| formula | symmetry | theory | μ_0M_s [T] |
|---|---|---|---|
| LiCu(SO4)(OH) | P21/m, no. 11 | r²SCAN | 0.12 |